First-principles data

Crystal, Symmetry, Theory, Result
AlTi4Ge6Si, I-4m2, r²SCAN, shortest Al–Ge bond length 2.58 Å; distance between nearest germanium atoms 2.58 Å; shortest Ge–Si bond length 2.58 Å; shortest Ti–Ge bond length 2.62 Å
Np2UTl3Te6, C2/m, r2SCAN+rVV10, shortest Np–Te bond length 3.16 Å; shortest U–Te bond length 3.16 Å; shortest Tl–Te bond length 3.44 Å
Mo2NpNaO8, I-4, r²SCAN, shortest Mo–O bond length 1.78 Å; shortest Np–O bond length 2.44 Å; shortest Na–O bond length 2.50 Å
Li4PaS5, I4/m, r²SCAN, shortest Li–S bond length 2.58 Å; shortest Pa–S bond length 2.59 Å
Rb3CsP2O7, C2/m, r²SCAN, shortest P–O bond length 1.52 Å; shortest Rb–O bond length 2.81 Å; shortest Cs–O bond length 2.98 Å
InAuSb2, P2/m, r2SCAN+rVV10, shortest Au–Sb bond length 2.76 Å; shortest Au–In bond length 3.03 Å
Ta2ScS4, Imm2, r²SCAN, shortest Ta–S bond length 2.47 Å; shortest Sc–S bond length 2.57 Å
IrMn3, Cmcm, r²SCAN, distance between nearest manganese atoms 2.63 Å; shortest Mn–Ir bond length 2.68 Å
Cu2MgCe, P63/mmc, r²SCAN, shortest Mg–Cu bond length 2.76 Å; shortest Ce–Cu bond length 2.86 Å
K2Co2PdSe4, Fmmm, r²SCAN, shortest Co–Se bond length 2.36 Å; shortest Pd–Se bond length 2.46 Å; shortest K–Se bond length 3.49 Å
PuK3I6, P21/c, r2SCAN+U, shortest Pu–I bond length 3.11 Å; shortest K–I bond length 3.44 Å
GdPb2SbO6, C2/m, r²SCAN, shortest Sb–O bond length 1.98 Å; shortest Gd–O bond length 2.26 Å; shortest Pb–O bond length 2.55 Å